Calculated properties

## hydroxylated m-HfO₂(-111) with terminal and bridging OH coverages of 2.3 and 2.3 nm⁻², surface O atom (bonded to 3 Hf, and to Si of the adsorbate; 1.3 Å below the adsorbate-free surface's top heavy atom) beside the adsorbed product of the step O-H* + Si(nPr)(OMe)3 → O-Si(nPr)(OMe)2* + MeOH, surface coverage 0.76 nm⁻²
r²SCAN+rVV10 results
remark: the product may have lower forms
d_min(O–Hf): 2.21 Å
distance from O to its farthest bonded Hf neighbor: 2.26 Å
distance from surface O to the bonded Si atom of the adsorbate: 1.86 Å